Formula & Case & Theory & Remark & Result \\
\hline
amorphous Ga-Zn-O with Ga:Zn = 1:5 & O atom (bonded to 4 Zn; 3.37 Å from the defect) at an O vacancy (charge +2; the missing O was bonded to 4 Zn; nearest metals Zn at 2.1 Å, Zn at 2.4 Å, Zn at 2.5 Å, Zn at 2.5 Å and Zn at 3.0 Å) & LAK on r2SCAN geometries & such values missed their lab check; a learned potential made the glass & quadrupole coupling C_Q of ¹⁷O 1.46 MHz \\
clean Au(111) single-crystal surface & ordered monolayer of the carboxylic acid C12H22O2 (R-COOH → RCOO* + ½ H2, R = undec-10-enyl) & rev-vdW-DF2 & not checked against measurements; without the herringbone reconstruction; a small difference, which magnifies errors & reaction energy per added molecule (on going from 3.92 to 4.58 per nm², negative if favourable) -0.5 eV; reaction energy per added molecule (on going from 4.58 to 5.49 per nm², negative if favourable) -1.0 eV \\
θ-CuAl2 with S substituted on Cu sites at the (112)[1-10] symmetric tilt grain boundary & Γ = 1/0.83 atoms/nm² & GGA-PBEsol & not checked against measurements; the solute relaxes over 1 Å off that site & segregation energy from its most stable form, off the lattice sites beside an empty Cu site, in bulk CuAl2 (negative if bound) (most stable site) -1.15 eV \\
β-Si3N4(0001) with 6.0 NH2 and 6.0 NH per nm² & reaction N-Zr(NH2)(NMe2)2* + NH3 → N-Zr(NH2)2(NMe2)* + HNMe2 (co-reactant's ligand exchange; following N-H* + Zr(NMe2)4 → N-Zr(NMe2)3* + HNMe2 and then N-Zr(NMe2)3* + NH3 → N-Zr(NH2)(NMe2)2* + HNMe2; the grafted Zr is bonded to one NH and one NH2 of the surface), 1.50 nm² cell & r2SCAN+rVV10 & - & length of the new Zr-N bond in the product 2.07 Å \\
otherwise clean (110)-oriented InSb surface & reaction H* + H* → H2(g) (recombinative desorption) at two bonded surface atoms (In-H and Sb-H), surface cell area 1.80 nm² & transition-state theory on ωB97M-V//r2SCAN+rVV10 & r2SCAN+rVV10 missed its lab check on barriers & log10 of the rate constant of crossing the barrier in s⁻¹ (300 °C) 0.7; log10 of the rate constant of crossing the barrier in s⁻¹ (400 °C) 2.5; log10 of the rate constant of crossing the barrier in s⁻¹ (500 °C) 3.9 \\
bare anatase TiO2(101) & F atom (bonded to Ti of the surface; F-surface Ti 1.75 Å) of reacted XeF2 (split into Xe (with no bond to the surface) and 2 × F (on Ti)), coverage 0.86 per nm² & HSE06 ΔSCF on r2SCAN+rVV10 geometries & its lab check passed, but had no case like this; other products may be lower & core-level F 1s binding energy (from the vacuum level of the adsorbate-free surface, calibrated to one measured line) 689.72 eV \\
single C atom on a freestanding h-BN monolayer with one N vacancy & after relaxation the defect differs on its two sides, one called upper & HSE06-D3(BJ) on r2SCAN+rVV10 geometries & barely checked against measurements & energy relative to an adatom on the pristine sheet (at its deepest site) -10.47 eV \\
reaction MoH2Cp2* + H* → MoH2(Cp)* + CpH* on Mo(110) precovered with 4.6 H per nm² & 1.75 nm² surface supercell & harmonic transition-state theory on optB88-vdW//rev-vdW-DF2 & the same calculation in rev-vdW-DF2 missed its lab check on clean surfaces' barriers; an adsorbate's ring lies on the surface, and has nearly left its metal; the barrier may be too low, as DFT didn't follow the whole path; DFT didn't follow the whole path; may be too fast, as any rise to the separated fragments isn't counted & log10 of the forward rate constant in s⁻¹ (200 °C, per site at unit coverages) 0.4 \\